r²SCAN run on amorphous In-Ga-Zn oxide (In:Ga:Zn = 10:1:1), Ga atom (bonded to 4 O; 3.25 Å from the defect) at interstitial H (charge +1; as a hydroxyl; nearest metals In at 2.5 Å, In at 2.6 Å, Zn at 2.8 Å, In at 3.1 Å and Ga at 3.3 Å) (remark: not checked against measurements; a learned potential made the glass; without the cell's charged background, about 0.2 eV higher per unit of positive charge; with the core hole its sign may differ) finished: initial-state Ga 1s binding-energy shift (relative to its element's mean in the defect-free film) = 0.00 eV, initial-state Ga 1s binding-energy shift (relative to the same atom without the defect) = 0.08 eV
detailed balance with unit sticking on RPBE//rev-vdW-DF2 run on Al(CH₃)ClF(ads) on Al₃Ta(110) with Al termination (remark: the same calculation in rev-vdW-DF2 missed its lab check on binding energies) finished: log10 of the desorption rate constant in s⁻¹ (200 °C) = 4.5, log10 of the desorption rate constant in s⁻¹ (300 °C) = 6.7, log10 of the desorption rate constant in s⁻¹ (400 °C) = 8.2